Sr2YAgF8 [I4/mmm] by DFT-PBEsol -> G_VRH 28.89 GPa, Young's modulus (Voigt–Reuss–Hill average) 77.12 GPa, elastic stiffness c11 117.0 GPa, elastic stiffness c12 59.61 GPa, elastic stiffness c13 52.26 GPa
Cu₆TiIr [P4/mmm] by PET-MAD-S 1.6 (machine-learned potential) -> G_VRH 54.59 GPa, Young's modulus (Voigt–Reuss–Hill average) 146.9 GPa, elastic stiffness c11 189.7 GPa, elastic stiffness c12 142.8 GPa, elastic stiffness c13 141.5 GPa, elastic stiffness c33 199.3 GPa